crystal  symmetry  theory  result
monoclinic Al2Pd8Sb  #12  r2SCAN  minimum palladium–aluminum bond distance d_min 2.47 angstrom; minimum palladium–antimony bond distance d_min 2.62 angstrom
monoclinic Al2Au4Sc3  #12  r2SCAN  volume-normalized absorption cross section of a small nanosphere in water (400–700 nm) 20 μm²/μm³; volume-normalized absorption cross section of a small nanosphere in water (700–1350 nm) 6.2 μm²/μm³
hexagonal Pd3Zn  #194  r2SCAN  Zn NQCC (absolute value) 0.550 MHz; highest pure quadrupole resonance frequency of zinc 0.165 MHz
orthorhombic Co5IrTi6  #71  r2SCAN  V/N 13.7 Å³ per atom
trigonal BaIInO6  #149  HSE06  theoretical direct band gap 4.16 eV; bandgap calculated with spin–orbit coupling (SOC) 4.12 eV; theoretical direct gap Eg,dir with spin-orbit coupling included 4.15 eV
monoclinic Ga3SiSr3  #12  r2SCAN  Sr-4d N(EF) per eV per Sr atom 0.41; Ga-4s N(EF) per eV per Ga atom 0.034; Ga-4p N(EF) per eV per Ga atom 0.44; Si-3p N(EF) per eV per Si atom 0.25
monoclinic BiRh3Te5  #10  r2SCAN  density of states at the Fermi energy including spin-orbit interaction 0.58 per eV per atom
orthorhombic GaZn5  #38  r2SCAN  bandwidth of hyperbolic dispersion 0.00 eV; mean imaginary part of the interband dielectric function from 800 to 2500 nm 47